DFT results

crystal	symmetry	system	method	remark	result
siloxane-bridged bare quartz SiO2(0001) (α phase)	-	one impact of a neutral 50 eV Ar atom, perpendicular impact, aimed 1.66 Å laterally from a surface O atom at the very top and 1.59 Å from a deeper O atom 0.2 Å beneath the top, 0 K slab	r2SCAN molecular dynamics	the total energy wasn't well conserved; one trajectory, not a mean	greatest recoil energy of any of the slab's Si atoms 3.00 eV; greatest recoil energy of any of the slab's O atoms 11.71 eV
bare NiAl(110)	-	C atom (in a molecule with no bond to the surface; bonded to H, 2 C and Pt; one of 4 alike) of intact adsorbed Pt(MeCp)Me3, coverage 1.08 per nm²	r2SCAN ΔSCF on r2SCAN+rVV10 geometries	its lab check passed, but had no case like this	core-level C 1s binding energy (from the Fermi level, calibrated to one measured line) 284.54 eV
silicon (100) surface in the 2×1 reconstruction with one hydrogen atom bonded to each dimer atom	-	C atom (in C7H9Mn; bonded to 3 H and C) of the adsorbed product of the step Si-H* + Mn(EtCp)2 → Si-Mn(EtCp)* + EtCpH, coverage 0.85 × 10¹⁴ cm⁻²	PBEsol ΔSCF on r2SCAN+rVV10 geometries	its lab check passed, but had no case like this; the product may have lower forms	core-level C 1s binding energy (from the vacuum level of the adsorbate-free surface, calibrated to one measured line) 289.89 eV
diamond (C)	-	substitutional Al atom adjacent to interstitial C (Al_C–C_i), charge -2, spin 1/2, about Cs symmetry, nucleus: C with 3 C at 1.32 to 1.44 Å and 1 Al at 2.04 Å, part of the defect, 1.32 Å from the atom with the most spin	PBEsol on HSE06 geometries	-	isotropic ¹³C hyperfine coupling a -18.9 MHz; axial ¹³C hyperfine coupling b (A∥ = a + 2b) -2.31 MHz; net spin on the atom (in its Voronoi cell) 0.008 electrons
H3PO4-mediated Ti–O bond scission in the TiO2 model cluster Ti(OH)F2-OTi(OH)3 in water	-	+3 explicit H₂O, c(etchant) = 1 mol/L, metal first coordinates the entering group, alternative to the most favorable path found	PBE0-D3(BJ)/SMD//B3LYP-D4	this method missed its lab check; the metal has fewer neighbors than in many solids, so may react far more easily than its film; the metal may hold too few waters; ωB97M-V's barriers on metals are below measured ones; forms with a further bridge, which can be much lower, were left out	Gibbs energy barrier at 25 °C (largest rise from the reactants or any minimum reached first) 55.5 kJ/mol
Ag substituting for Si at the coincidence interface of Si-terminated CoSi2(111) with β-Si3N4(0001)	-	substituting on the most open Si site, one solute atom per 0.49 nm², matched at 4:1 surface cells, rotated by 0°, Si3N4 strained by -1.2% and -1.2%	r²SCAN	not checked against measurements; an idealized interface, with no sites tried inside the Si3N4; depends on the coverage, as the cell is narrow	segregation energy from a substitutional site in bulk CoSi2 (negative if bound) -0.24 eV
V_O–2H complex near the o-Hf0.5Zr0.5O2(100)/a-SiO2 interface	-	at a depth of 1.8 Å in orthorhombic Hf0.5Zr0.5O2, measured from interface 1	r²SCAN	one site in one model; the defect moves or rebonds away from this site; the passivant doesn't stay bonded at the defect; not checked against measurements	passivation reaction energy (negative if exothermic) exchanging atoms with H2 molecules (Fermi level at mid-gap of orthorhombic Hf0.5Zr0.5O2) 0.32 eV
AlN	P63mc, No. 186	Al knock-on, wurtzite, coordinated by 4 N, 192-atom supercell at 0 K, recoil direction about 3° from [0001] and 3° from the direction to a bonded neighbor, impact parameter 0.1 Å with the N atom 1.9 Å ahead, single trajectory at a recoil energy of 106 eV	PBEsol on r2SCAN geometries	not checked against measurements	energy stored in the relaxed damage 17.26 eV
unmodified TiN (100) surface	-	ordered monolayer of the alkyne C12H5F17 (R-C≡CH → RCC* + ½ H2, R = 1H,1H,2H,2H-perfluorodecyl), molecular coverage 3.2 nm⁻², 2 per periodic cell	rev-vdW-DF2	this kind of calculation missed its lab check; such changes were mostly too negative	change in work function on coating 2.24 eV
CdTe	F-43m, No. 216	interstitial Na at the core of the 30° Shockley partial dislocation with Cd core atoms, Burgers vector 1/6⟨112⟩, line along ⟨110⟩, glide plane (111), core structure: glide set, unreconstructed, one defect per 18.5 Å of line	r²SCAN	-	distance from Na to its nearest atom (in the bulk, charge +1) 3.07 Å; Löwdin charge of Na (in the bulk, charge +1) 0.57 e
bare Mo(110) slab	-	C atom (in C5H5Co; bonded to H, 2 C and Co; one of 5 alike) of the adsorbed product of the step CoCp2 → Co(C5H5)* + C5H5*, coverage 0.89 × 10¹⁴ cm⁻²	r2SCAN on r2SCAN+rVV10 geometries	the product may have lower forms	Bader charge of C (ground state) -0.14 e; Bader charge of C (with the core hole, counting its charge) -1.24 e; adsorbate's gain of Bader electrons with the core hole (which overstates the charge transfer) 0.78; range of the initial-state C 1s shifts over the like atoms (highest less lowest) 0.06 eV
Ti_Sn-doped Zn2SnO4 (P4122) at 12.5% site fraction, 1.5×10²¹ Ti/cm³	-	neutral dopants in a periodic supercell, undoped r2SCAN lattice parameters, without SOC	LAK on r2SCAN geometries	not checked against measurements	mean energy of the lowest Ti d level in the conduction band (above the valence band edge) 3.67 eV; bottom of the lowest Ti d level in the conduction band (above the valence band edge) 3.48 eV; top of the lowest Ti d level in the conduction band (above the valence band edge) 3.94 eV; filling of the lowest Ti d level in the conduction band 0.0 %; share on Ti of the lowest Ti d level in the conduction band 81 %
baddeleyite (ZrO2)	-	N at the O position adjacent to Ti at the Zr position (N_O–Ti_Zr), most stable configuration of each charge state	HSE	the supercell may bias an open shell's anisotropy; not checked against measurements	slope of the formation energy with tensile biaxial strain in the (001) plane (charge +2, Fermi level at the valence band top) 131 meV/%; slope of the formation energy with tensile strain under uniaxial stress along [100] (charge +2, Fermi level at the valence band top) 56 meV/%
amorphous In-Ga oxide (In:Ga = 1:2)	-	H atom (neighbours Ga at 1.65 Å (which has 5 O), Ga at 1.87 Å (5 O); nearest O at 2.40 and 2.52 Å) at interstitial H (charge -1; as H on metal; nearest metals Ga at 1.7 Å, Ga at 1.9 Å, In at 3.3 Å, Ga at 3.4 Å and Ga at 3.4 Å)	HSE06 on r2SCAN geometries	such values missed their lab check, which had only other elements; a learned potential made the glass; usually not the lowest form at this charge	quadrupole coupling C_Q of ²H 0.062 MHz; field-gradient asymmetry η 0.41
orthorhombic Hf0.5Zr0.5O2 between TiN(111) electrodes with 5.6 more O per nm²	-	Ti atom (bonded to 2 N at 2.07 to 2.08 Å, 3 O at 2.11 to 2.58 Å and 1 Cl at 2.35 Å; bonded to the added Cl; in the electrode's outer plane that the polarization points towards) at Cl on N's site (0.9 Å into the electrode from the electrode's outer plane that the polarization points towards) in a stack	PBEsol ΔSCF on r2SCAN geometries	atoms' shifts narrowly missed their lab check; one small model of the interface; the oxide has a head-to-head domain wall	core-level Ti 2p binding-energy shift (relative to the same atom without the defect) -0.52 eV; initial-state part of the Ti 2p shift (relative to the same atom without the defect) -0.53 eV; final-state (screening) part of the Ti 2p shift (relative to the same atom without the defect) 0.01 eV
amorphous gallium zinc oxide with an atomic Ga:Zn ratio of 2:1	-	O atom (bonded to 3 Ga; 3.12 Å from the defect) at an O vacancy with one H 2.8 Å away (charge -1; as H on metal; the missing O was bonded to 2 Ga and 1 Zn; the metals nearest to the vacant site are Ga at 1.5 Å, Ga at 1.5 Å, Zn at 2.6 Å, Ga at 3.5 Å and Zn at 3.5 Å)	r²SCAN	not checked against measurements; a learned potential made the glass; metals trap two of the electrons; without the cell's charged background, about 0.2 eV higher per unit of positive charge; with the core hole its sign may differ	initial-state O 1s binding-energy shift (relative to its element's mean in the defect-free film) -0.07 eV; initial-state O 1s binding-energy shift (relative to the same atom without the defect) -0.14 eV